Computed values

crystal & symmetry & case & method & remark & result & experiment \\
\hline
ordered Sn0.5Si0.5O2(100) & P-421m & slab thickness = 6.8 Å & DFT-r2SCAN & - & CBM depth below vacuum 5.26 eV & - \\
AlCNb2 MAX phase & P63/mmc & substitutional germanium impurity at the aluminum site (Ge_Al), 1/8 substitution & DFT-PBEsol & - & average DOS within approximately ±0.4 eV of the Fermi level 0.371 states/eV per atom & - \\
Cd2MgS4Zn & P3m1 & neutral antisite cadmium on the zinc sublattice (Cd_Zn), +0.5% biaxial strain in the (0001) plane, 32-atom supercell & DFT (LDA) & - & calculated widest gap in the density of states around E_F 1.349 eV; calculated HOMO-LUMO energy gap ΔE_HL 1.349 eV & - \\
MoSi2-type Ti2Zn(001) & - & slab thickness = 5.4 Å & DFT-PBEsol & - & vacuum work function 4.10 eV & - \\
As2GaIn2P & Imm2 & - & MACE-MPA-0 (machine-learned potential) & without LO-TO splitting & ω_max(Γ) 309 cm⁻¹ & - \\
NaCl-type AgI(110) & - & slab thickness = 12.7 Å & DFT-PBEsol & - & valence band maximum below the vacuum level 5.15 eV & - \\
cristobalite-type AsBO4 & - & substitutional germanium impurity at the arsenic site (Ge_As), 1/5 substitution & DFT-PBEsol & - & unit-cell edge length a 4.523 Å; lattice parameter c 6.884 Å; relative change in volume per atom 1.099 % & - \\
NiPd(11-20) & R-3m & slab thickness = 5.3 Å & DFT-PBEsol & - & mean nearest-neighbor separation 2.459 Å; film thickness t from the outermost nuclear positions 4.060 Å; minimum atomic pair distance r_min 2.411 Å & - \\
rhombohedral AlF3 & - & - & DFT-r2SCAN & - & unit-cell edge length a 4.872 Å; lattice parameter c 12.48 Å & a = 4.92 Å (hexagonal) \\
LaIr2Si2 & P4/nmm & (100) surface, 8.4 Å film & DFT-PBEsol & - & specific surface energy 1.72 J/m² & - \\
CdMgO3Zn & P3m1 & substitutional chlorine impurity at the oxygen site (Cl_O) (site 5 of 6), 1/18 substitution & r²SCAN+D3(BJ) & doubtful & substitutional energy 1.94 eV & - \\
AgBrGaN(11-20) & R3m & slab thickness = 6.7 Å & PBE+D3 & - & CBM depth below vacuum 4.77 eV & - \\
Ni7RuSi4(100) & C2/m & slab thickness = 15.2 Å & DFT-PBEsol & - & mean nearest-neighbor separation 2.303 Å; film thickness t from the outermost nuclear positions 14.82 Å; minimum atomic pair distance r_min 2.238 Å & - \\
Bi2GeTe4 & R3m & - & r²SCAN+rVV10 & - & ΔE_f -0.18 eV per atom & Bi2GeTe4 (R-3m): formation enthalpy = -149.8 kJ/mol (298 K, EMF) \\
ordered SnS0.5Se0.5 & Pmc21 & free-standing 2D crystal, layer number N = 1 & DFT-r2SCAN & - & calculated smallest valence-to-conduction band gap at the same k-point 1.543 eV & - \\
CeOS & P3m1 & - & PBE+D3(BJ) & - & C33 58.92 GPa; C44 10.31 GPa & - \\